Relaxed structures from a DFT study of interstitial Pd in B4C (Cm)

They can include metastable forms and reference structures, such as a clean host or a free molecule. Learned potentials proposed many of the starting structures, and made any amorphous part.

A periodic cell (B252C63Pd, charge -2), relaxed in r2SCAN:
316
Lattice="1.4589 0 13.2618 -10.6971 -8.391 -4.4211 10.6971 -8.391 4.4211" pbc="T T T"
B -8.322 -7.521 -3.06
B -8.338 -9.333 -3.041
B -5.373 -9.773 -2.154
B -5.374 -7.021 -2.142
B -4.492 -11.191 -1.638
B -8.894 -8.427 -1.613
B -4.495 -5.596 -1.625
B -6.291 -11.198 -1.524
B -6.296 -5.601 -1.506
C -5.248 -8.402 -1.326
B -2.205 -11.185 -0.843
B -6.59 -8.396 -0.844
B -2.189 -5.588 -0.835
C -3.546 -11.195 -0.348
C -7.926 -8.391 -0.334
C -3.537 -5.591 -0.339
C -2.638 -13.989 -0.024
B 0 -11.197 0.004
B -4.374 -8.405 -0.009
C -2.636 -8.402 -0.033
C -2.674 -2.769 -0.048
B -0.002 -0.017 0.021
B 0.956 -7.055 0.432
B 0.869 -15.365 0.541
B -3.499 -12.551 0.518
B 0.871 -12.635 0.53
B -7.874 -9.756 0.521
B -3.498 -9.836 0.518
B 0.871 -9.764 0.527
B -7.88 -7.033 0.531
B -3.489 -6.967 0.519
B -3.525 -4.218 0.511
B 0.939 -4.155 0.495
B 0.859 -1.462 0.558
B 2.474 -6.505 1.238
B -0.518 -4.637 1.235
B -1.993 -14.892 1.346
B -1.992 -13.09 1.34
B 2.379 -12.096 1.348
B -6.365 -10.291 1.335
B 2.374 -10.289 1.347
B -1.987 -9.306 1.342
B -1.959 -7.513 1.339
B 2.449 -4.69 1.284
B -1.989 -3.656 1.261
B -2.011 -1.882 1.346
B -0.574 -15.888 1.446
B -0.571 -12.104 1.433
B -0.57 -10.29 1.435
B -4.943 -9.316 1.419
B -4.95 -7.509 1.416
B -6.366 -6.498 1.353
B -0.466 -6.54 1.358
B -0.583 -0.923 1.452
B 1.113 -7.123 2.138
B -3.492 -4.196 2.249
B 0.941 -15.383 2.287
B -3.43 -12.565 2.264
B 0.942 -12.619 2.276
B 5.314 -12.566 2.28
B -7.791 -9.754 2.272
B -3.427 -9.82 2.267
B 0.93 -9.766 2.292
B 5.321 -9.809 2.261
B -7.808 -7.014 2.279
B -3.452 -7.009 2.254
B 5.338 -6.97 2.257
B 1.029 -4.202 2.25
B 5.34 -4.222 2.26
B 0.89 -1.498 2.339
B 1.981 -5.623 2.699
B -2.557 -13.985 2.785
B 1.814 -11.194 2.787
B -2.534 -8.412 2.804
B 6.201 -8.39 2.781
B -2.571 -2.761 2.807
B 0.018 -11.187 2.904
B -4.352 -8.405 2.894
B 4.402 -8.386 2.889
B 0.358 -5.822 2.9
C -3.506 -5.634 3.038
C 1.076 -13.999 3.103
C -3.297 -11.198 3.093
C 5.431 -11.18 3.087
C -7.672 -8.385 3.107
C 1.035 -8.415 3.068
C 5.479 -5.596 3.078
Pd -1.418 -5.016 3.102
C 0.976 -2.882 3.166
B -0.268 -13.985 3.572
B -4.636 -11.178 3.57
B 4.091 -11.184 3.571
B -9.019 -8.393 3.568
B 8.487 -8.395 3.583
B -4.768 -5.603 3.62
B 4.154 -5.595 3.595
B -0.277 -7.937 3.706
B -0.341 -3.263 3.89
C -1.608 -13.978 4.074
C -5.972 -11.178 4.08
C 2.759 -11.191 4.085
C -1.652 -8.455 4.113
C 7.143 -8.383 4.073
C -6.078 -5.589 4.15
C 2.818 -5.598 4.084
C -1.693 -2.675 4.134
C -0.252 -6.433 4.193
B 1.942 -13.989 4.425
C 3.676 -13.989 4.406
B -2.434 -11.203 4.423
C -0.699 -11.193 4.395
B 6.295 -11.17 4.408
B -6.812 -8.393 4.435
C -5.078 -8.387 4.406
B 1.913 -8.389 4.387
C 3.67 -8.388 4.384
B 6.329 -5.595 4.411
B 1.931 -2.805 4.417
C 3.673 -2.801 4.392
B -2.728 -5.645 4.529
B -1.557 -12.625 4.942
B 2.811 -12.55 4.948
B -1.567 -9.772 4.922
B 2.803 -9.817 4.933
B 7.177 -9.739 4.936
B -1.7 -7.085 4.943
B 2.81 -6.966 4.935
B 7.195 -7.029 4.941
B 2.801 -4.23 4.949
B -5.934 -9.825 4.952
B -5.961 -6.962 4.98
B -1.629 -4.003 5.033
B -0.051 -15.866 5.766
B 4.32 -13.083 5.769
B -0.051 -12.089 5.76
B 5.72 -12.069 5.832
B -0.055 -10.29 5.755
B 5.731 -10.262 5.836
B -4.428 -9.293 5.775
B 1.365 -9.298 5.845
B 4.317 -9.286 5.753
B -4.449 -7.496 5.809
B 4.324 -7.493 5.756
B 5.749 -6.503 5.843
B -0.01 -6.41 5.755
B 5.749 -4.685 5.843
B -0.101 -4.501 5.817
B 4.323 -3.698 5.762
B -0.051 -0.881 5.768
B 1.373 -14.891 5.857
B 1.369 -13.078 5.854
B -2.999 -12.105 5.853
B -3.003 -10.292 5.854
B -7.382 -9.31 5.864
B -7.392 -7.5 5.878
B 1.371 -7.488 5.889
B -3.052 -6.502 5.941
B -3.057 -4.645 5.899
B 1.375 -3.655 5.905
B 1.388 -1.863 5.859
B -1.483 -12.61 6.692
B 2.883 -12.562 6.696
B -5.865 -9.821 6.701
B -1.486 -9.768 6.682
B 2.889 -9.814 6.684
B 7.244 -9.752 6.689
B -5.884 -6.979 6.722
B -1.488 -7.01 6.676
B 2.894 -6.971 6.686
B 7.262 -7.013 6.689
B 2.894 -4.209 6.698
B -1.539 -4.117 6.753
B 3.749 -13.983 7.226
B -0.612 -11.189 7.203
B -5.003 -8.401 7.232
B 3.768 -8.395 7.203
B -0.613 -5.537 7.173
B 3.78 -2.788 7.21
B 1.961 -13.984 7.325
B -2.402 -11.187 7.319
B 6.322 -11.18 7.314
B -6.796 -8.411 7.349
B 1.976 -8.4 7.319
B 10.708 -8.416 7.343
B 6.344 -5.591 7.311
B 1.99 -2.774 7.336
B -2.423 -5.574 7.351
C -1.337 -13.974 7.527
C -5.716 -11.199 7.515
C 3.015 -11.186 7.519
C -1.353 -8.394 7.514
C 7.39 -8.378 7.522
C -5.747 -5.592 7.535
C 3.017 -5.593 7.512
C -1.375 -2.722 7.563
B 1.669 -11.182 7.984
B -2.698 -8.369 7.969
B 6.05 -8.392 7.995
B 1.661 -5.589 7.957
C 0.335 -11.194 8.498
C -4.032 -8.391 8.504
C 4.712 -8.394 8.497
C 0.332 -5.587 8.485
B -0.478 -13.984 8.848
C 1.251 -13.985 8.824
B -4.84 -11.189 8.831
C -3.113 -11.184 8.81
B 3.874 -11.181 8.849
C 5.606 -11.186 8.824
C -7.515 -8.415 8.843
B -0.49 -8.394 8.828
C 1.246 -8.395 8.803
C 9.995 -8.371 8.829
C -3.133 -5.593 8.835
B 3.889 -5.591 8.828
C 5.625 -5.589 8.8
B -0.485 -2.777 8.848
C 1.252 -2.786 8.819
B 8.255 -8.358 8.853
B -4.871 -5.601 8.853
B 0.384 -6.954 9.343
B 4.769 -7.027 9.35
B 0.394 -15.42 9.372
B -3.964 -12.624 9.35
B 4.726 -12.611 9.395
B 0.391 -12.55 9.369
B 0.383 -9.829 9.354
B 9.126 -9.764 9.371
B -3.981 -9.749 9.362
B 4.755 -9.749 9.368
B -3.992 -7.034 9.372
B 9.139 -6.936 9.367
B -4.004 -4.163 9.376
B 0.385 -4.228 9.353
B 4.771 -4.154 9.351
B 0.392 -1.352 9.371
B 1.896 -14.888 10.197
B 1.894 -13.084 10.195
B -2.466 -12.086 10.179
B 6.238 -12.071 10.211
B -2.474 -10.287 10.179
B 6.263 -10.274 10.196
B 1.889 -9.289 10.168
B 1.895 -7.492 10.167
B -2.481 -6.495 10.189
B 6.277 -6.483 10.169
B -2.486 -4.691 10.191
B 6.278 -4.692 10.171
B 1.896 -3.695 10.18
B 1.894 -1.898 10.189
B -1.049 -14.896 10.276
B -1.05 -13.078 10.276
B 3.299 -12.078 10.292
B -5.428 -10.292 10.271
B 3.307 -10.267 10.277
B -1.055 -9.301 10.266
B 7.688 -9.263 10.291
B -1.056 -7.485 10.263
B 7.696 -7.454 10.279
B -5.438 -6.518 10.286
B 3.326 -6.503 10.257
B 3.326 -4.68 10.257
B -1.057 -3.7 10.27
B -1.049 -1.881 10.28
B 0.462 -15.41 11.123
B 0.46 -12.565 11.119
B 4.811 -12.599 11.133
B 0.46 -9.817 11.102
B 4.825 -9.756 11.116
B 9.207 -9.776 11.121
B 0.46 -6.975 11.09
B 4.849 -7.013 11.093
B 9.215 -6.948 11.117
B 0.457 -4.221 11.104
B 4.848 -4.17 11.095
B 0.464 -1.373 11.12
B 1.334 -13.989 11.64
B 5.687 -11.178 11.646
B 1.337 -8.399 11.609
B 10.087 -8.37 11.633
B 5.722 -5.591 11.611
B 1.336 -2.8 11.632
B -0.46 -13.987 11.747
B -0.458 -8.396 11.734
B 8.295 -8.369 11.746
B 3.938 -5.588 11.705
B -0.466 -2.791 11.739
B 3.897 -11.178 11.757
C 0.594 -11.189 11.938
C 4.992 -8.377 11.929
C 0.6 -5.607 11.908
B 3.612 -13.994 12.44
B 7.983 -11.204 12.423
B 3.644 -8.418 12.384
B 8.011 -5.588 12.395
B 3.639 -2.786 12.41
C 2.273 -14.002 12.937
C 6.64 -11.199 12.929
C 2.305 -8.437 12.871
C 11.039 -8.383 12.925
C 6.674 -5.595 12.902
C 2.301 -2.785 12.905
C 3.187 -11.197 13.244
B 5.865 -8.395 13.244
C 7.59 -8.393 13.232
B 1.51 -5.618 13.202
C 3.255 -5.602 13.175
B 6.715 -9.835 13.78
B 6.74 -6.959 13.768
B 8.225 -9.294 14.601
B 8.233 -7.496 14.601
B 5.256 -13.089 14.707
B 5.27 -9.297 14.679
B 5.311 -7.487 14.654
B 5.3 -3.709 14.669
C 11.29 -8.394 16.374

A periodic cell (B96C24Pd, charge -3, net moment 1 μB), relaxed in r2SCAN with forces of up to 0.28 eV/Å left:
121
Lattice="-4.8622 0 8.8409 -8.7521 -5.594 -0.0004 8.7521 -5.594 0.0004" pbc="T T T"
B -0.013 -11.155 0.007
B -0.008 -5.599 0.012
C -2.53 -2.818 0.054
B 0.897 -9.747 0.506
B 0.901 -6.995 0.501
B -3.465 -6.932 0.504
B 5.28 -6.925 0.473
B -3.485 -4.248 0.504
B 5.32 -4.249 0.465
B 0.89 -4.142 0.526
B 0.899 -1.403 0.529
B -1.953 -9.278 1.325
B -1.957 -7.477 1.33
B 2.4 -6.455 1.31
B -6.349 -4.685 1.326
B 2.407 -4.671 1.333
B -0.546 -10.255 1.425
B -4.904 -7.484 1.418
B 3.835 -7.454 1.386
B -6.339 -6.48 1.352
B -0.55 -6.481 1.425
B -0.553 -4.67 1.425
B -4.926 -3.675 1.399
B -1.979 -3.699 1.38
B 3.854 -3.7 1.404
B -1.969 -1.879 1.352
B -0.548 -0.885 1.428
B -3.383 -9.801 2.242
B 0.972 -9.711 2.231
B 0.963 -6.982 2.214
B 5.342 -6.941 2.226
B -7.792 -6.985 2.273
B -3.397 -6.97 2.256
B -3.432 -4.201 2.251
B 0.96 -4.153 2.266
B -2.449 -8.381 2.788
B -6.92 -5.564 2.785
B 1.829 -5.572 2.77
B -2.551 -2.772 2.769
B -4.302 -8.388 2.888
C 1.146 -8.317 2.916
B -8.73 -5.562 2.891
B 0.021 -5.573 2.877
B -4.31 -2.761 2.867
C -3.348 -5.579 3.062
C 5.452 -5.585 3.064
C 1.066 -2.775 3.101
B -4.669 -5.558 3.588
B 4.115 -5.587 3.556
B -0.283 -2.772 3.563
B 0.08 -8.519 4
C -1.506 -8.389 4.093
C -5.996 -5.588 4.105
C 2.783 -5.544 4.052
C -1.629 -2.761 4.058
B 2.085 -8.35 4.163
C -0.787 -5.508 4.333
C -4.975 -2.681 4.345
B -6.81 -8.376 4.421
C -5.071 -8.38 4.379
C -9.521 -5.627 4.365
B -2.491 -5.561 4.383
B 6.279 -5.593 4.408
B -1.651 -9.732 4.928
B -5.94 -6.95 4.947
B -1.646 -7.022 4.896
B 2.93 -6.92 4.893
B 2.81 -4.218 4.941
B -1.609 -4.104 4.909
B -1.575 -1.419 4.92
B -6.085 -4.268 5.041
B -7.739 -3.729 5.063
B -4.446 -7.482 5.745
B -0.266 -6.263 5.661
B -8.885 -4.772 5.71
B -4.419 -3.65 5.692
B -4.373 -1.859 5.706
B -3.035 -10.279 5.836
B -4.444 -9.284 5.752
B -8.845 -6.52 5.766
B -3.052 -6.466 5.823
B -3.039 -4.644 5.796
B -0.127 -4.579 5.752
B -3.002 -0.903 5.834
B -7.378 -7.464 5.862
B 1.364 -3.678 5.86
Pd 1.176 -7.487 6.061
B -7.278 -4.125 6.509
B -1.508 -9.766 6.674
B -1.537 -6.954 6.657
B -5.851 -6.95 6.71
B 2.89 -4.224 6.7
B -1.556 -4.116 6.674
B -1.516 -1.413 6.686
B -5.685 -1.324 6.725
B -5.594 -4.268 6.763
B -4.982 -8.383 7.196
B -9.418 -5.613 7.249
B -0.691 -5.519 7.211
B -4.862 -2.779 7.236
B -6.768 -8.378 7.323
B -11.181 -5.598 7.316
B -2.457 -5.542 7.303
C -1.332 -8.361 7.483
C 3.083 -5.568 7.531
B -6.533 -2.885 7.541
C -1.326 -2.768 7.509
B 1.632 -5.937 7.583
C -5.669 -5.623 7.551
B -7.17 -5.304 7.655
B -2.672 -8.372 7.978
B -2.64 -2.766 8.018
C 0.386 -5.586 8.404
C -4.013 -8.372 8.479
C -8.401 -5.613 8.486
C -3.953 -2.772 8.546
B -9.188 -8.386 8.825
C -7.47 -8.376 8.804
C -11.876 -5.591 8.81
C -3.137 -5.55 8.799
B -9.191 -2.784 8.812

A periodic cell (B96C24Pd), relaxed in r2SCAN with forces of up to 0.17 eV/Å left:
121
Lattice="-4.8622 0 8.8409 -8.7521 -5.594 -0.0004 8.7521 -5.594 0.0004" pbc="T T T"
B 0.873 -9.753 0.523
B 0.901 -7.039 0.499
B -3.491 -6.938 0.52
B 5.241 -6.923 0.511
B -3.529 -4.205 0.497
B 5.278 -4.212 0.521
B 0.949 -4.139 0.484
B 0.883 -1.431 0.521
B -0.534 -4.567 1.138
B -1.987 -3.616 1.178
B -1.973 -9.275 1.342
B -1.973 -7.475 1.339
B -6.367 -6.5 1.349
B 2.422 -6.494 1.297
B -6.373 -4.695 1.34
B 2.439 -4.692 1.304
B -2.005 -1.857 1.327
B -0.564 -10.276 1.427
B -4.943 -7.493 1.415
B 3.815 -7.461 1.403
B -0.518 -6.483 1.413
B -4.967 -3.676 1.413
B 3.839 -3.704 1.41
B -0.569 -0.899 1.424
B 1.019 -7.059 2.235
B -3.499 -4.189 2.238
B 1.011 -4.183 2.235
B -3.405 -9.796 2.267
B 0.948 -9.781 2.27
B -3.454 -6.987 2.26
B 5.314 -6.938 2.26
B 0.938 -1.437 2.272
B -2.535 -8.371 2.791
B -6.949 -5.604 2.792
B 1.938 -5.592 2.751
B -2.573 -2.743 2.785
B -4.348 -8.398 2.891
B -8.735 -5.599 2.899
Pd -1.412 -4.822 2.944
B -4.363 -2.776 2.893
C 1.097 -8.417 3.084
B 0.318 -5.775 3.077
C -3.455 -5.629 3.077
C 5.484 -5.573 3.084
C 1.066 -2.819 3.083
B -0.25 -8.376 3.559
B -4.765 -5.601 3.578
B 4.161 -5.579 3.592
B -0.301 -2.912 3.551
C -1.583 -8.366 4.09
C -6.064 -5.588 4.124
C 2.826 -5.596 4.087
C -1.625 -2.7 4.127
B -2.421 -11.159 4.422
C -5.078 -8.391 4.384
B 1.944 -8.388 4.423
C -9.439 -5.571 4.401
C -5.076 -2.792 4.397
B 1.93 -2.809 4.411
C -0.382 -5.775 4.513
B -2.637 -5.615 4.5
B -1.549 -9.73 4.947
B -5.95 -6.969 4.944
B 2.824 -6.954 4.945
B 2.824 -4.233 4.939
B -1.527 -6.998 4.955
B -5.951 -4.225 4.962
B -1.656 -4.072 5.013
B -1.549 -1.373 4.958
B -4.425 -9.29 5.763
B -7.385 -7.493 5.85
B -4.429 -7.507 5.765
B -8.79 -6.477 5.768
B -8.796 -4.678 5.77
B -0.042 -4.712 5.761
B -4.441 -3.69 5.783
B -4.42 -1.893 5.766
B -2.997 -10.263 5.854
B 1.395 -7.493 5.88
B -3.008 -6.518 5.877
B -0.02 -6.544 5.876
B -3.036 -4.677 5.895
B -7.379 -3.693 5.867
B 1.374 -3.714 5.858
B -2.997 -0.886 5.858
B -1.482 -9.753 6.696
B -10.226 -6.998 6.694
B -5.864 -6.982 6.677
B -1.491 -7.018 6.714
B 2.902 -6.964 6.696
B -5.864 -4.218 6.704
B -1.475 -4.165 6.694
B 2.893 -4.222 6.689
B -4.99 -8.397 7.206
B -9.351 -5.58 7.211
B -0.611 -5.585 7.238
B -4.98 -2.79 7.218
B -6.776 -8.393 7.319
B -11.151 -5.583 7.33
B -2.383 -5.599 7.337
B -6.775 -2.786 7.324
C -1.367 -8.387 7.522
C -5.716 -5.618 7.487
C 3.027 -5.592 7.519
C -1.318 -2.791 7.508
B -2.707 -8.394 7.989
B -7.047 -5.573 8.005
B 1.682 -5.577 7.99
B -2.661 -2.757 7.97
C -4.041 -8.404 8.49
C -8.398 -5.571 8.496
C 0.346 -5.566 8.509
C -3.996 -2.768 8.473
B -9.214 -8.38 8.831
C -7.485 -8.375 8.811
B -0.5 -8.365 8.825
B -13.608 -5.591 8.837
C -11.874 -5.585 8.818
B -4.817 -5.614 8.784
C -3.08 -5.605 8.798
C -7.54 -2.742 8.774

A periodic cell (B96C24Pd, charge +1, net moment 1 μB), relaxed in r2SCAN with forces of up to 0.18 eV/Å left:
121
Lattice="-4.8622 0 8.8409 -8.7521 -5.594 -0.0004 8.7521 -5.594 0.0004" pbc="T T T"
C -2.664 -8.418 0
B -4.382 -2.825 0.028
C -2.66 -2.81 -0.001
B 4.369 -2.812 0.03
B -0.012 -0.022 0.003
B -0.007 -5.616 0.056
B 0.856 -9.771 0.524
B 0.876 -7.055 0.528
B 0.875 -4.175 0.529
B 0.859 -1.457 0.523
B -3.527 -6.971 0.559
B 5.238 -6.978 0.551
B -3.525 -4.258 0.557
B 5.239 -4.252 0.552
B -6.388 -6.515 1.34
B 2.387 -6.516 1.345
B -6.388 -4.715 1.339
B 2.387 -4.715 1.344
B -0.592 -10.296 1.431
B -2.008 -9.305 1.359
B -2.004 -7.503 1.365
B 3.8 -7.504 1.448
B -2.004 -3.728 1.366
B -2.008 -1.926 1.357
B -0.591 -0.93 1.433
B -4.963 -7.501 1.458
B -0.564 -6.524 1.466
B -0.566 -4.704 1.462
B -4.963 -3.725 1.46
B 3.799 -3.723 1.451
B 0.923 -9.782 2.266
B -3.443 -6.979 2.303
B 0.957 -7.037 2.273
B -3.441 -4.247 2.3
B 0.955 -4.191 2.273
B 5.314 -4.237 2.292
B -3.439 -1.396 2.292
B 0.924 -1.445 2.263
B -2.566 -8.406 2.809
B -6.98 -5.614 2.751
B 1.835 -5.614 2.785
B -2.566 -2.82 2.808
B -4.365 -8.415 2.919
B -8.754 -5.615 2.901
B 0.065 -5.615 2.912
B -4.364 -2.814 2.918
C 1.08 -8.407 3.092
C -3.287 -5.612 3.132
C 5.451 -5.613 3.108
C 1.074 -2.821 3.089
B -0.269 -8.44 3.541
B -0.274 -2.787 3.536
B 4.106 -5.614 3.567
B -4.622 -5.613 3.706
C -6.057 -5.612 4.004
C -1.593 -8.426 4.08
C 2.769 -5.617 4.08
C -1.595 -2.799 4.081
C -5.108 -8.438 4.396
B 1.911 -8.39 4.426
C -9.464 -5.613 4.406
B -2.318 -5.614 4.388
C -0.627 -5.614 4.392
C -5.098 -2.796 4.4
B 1.903 -2.845 4.422
B -2.44 -0.021 4.428
B -1.48 -7.072 4.934
B -6.036 -6.997 4.914
B 2.802 -6.96 4.949
B 2.801 -4.273 4.946
B -6.024 -4.238 4.917
B -1.48 -4.155 4.932
B -1.567 -9.772 4.957
B -1.568 -1.455 4.956
B -4.43 -7.671 5.749
B -4.383 -3.561 5.749
B -4.446 -9.371 5.786
B -8.827 -6.516 5.783
B -0.007 -6.507 5.776
B -8.823 -4.717 5.782
B -0.009 -4.729 5.77
B -4.447 -1.858 5.786
B -3.007 -10.307 5.861
B -7.425 -7.526 5.866
B 1.379 -7.489 5.861
B -2.808 -6.561 5.863
Pd -4.612 -5.623 5.901
B -2.821 -4.637 5.856
B -7.417 -3.705 5.869
B 1.375 -3.74 5.862
B -3.008 -0.916 5.864
B -1.504 -9.783 6.708
B -1.413 -7.054 6.723
B 2.868 -6.969 6.707
B 2.866 -4.263 6.705
B -1.412 -4.17 6.724
B -1.505 -1.442 6.706
B -5.98 -7.044 6.768
B -5.972 -4.192 6.775
B -5.02 -8.446 7.23
B -9.4 -5.613 7.225
B -0.547 -5.612 7.237
B -5.012 -2.785 7.229
B -11.182 -5.614 7.331
B -6.827 -8.452 7.352
B -2.313 -5.608 7.355
B -6.818 -2.782 7.353
C -1.351 -8.417 7.546
C 3.011 -5.615 7.528
C -1.346 -2.808 7.544
C -5.835 -5.613 7.664
B -2.701 -8.424 8.011
B -2.696 -2.806 8.009
B -7.173 -5.622 8.098
B 1.69 -5.615 8.052
C -4.05 -8.411 8.497
C -8.511 -5.614 8.542
C 0.354 -5.614 8.545
C -4.045 -2.816 8.499
C -11.901 -5.613 8.815
C -3.115 -5.611 8.819
